{"formula": "α-Co (0001) surface", "sg": "P6₃/mmc, #194", "case": "film thickness 9.9 Å", "lab value": "bulk Co (P63/mmc): band gap = 0 eV (a metal, no gap)", "xc": "PBEsol+DMFT", "computed bandgap [eV]": 0.00}
{"formula": "TiRuPtAl", "sg": "P4mm, #99", "xc": "GGA-PBEsol", "length of lattice vector a [Å]": 3.129, "lattice parameter c [Å]": 5.821}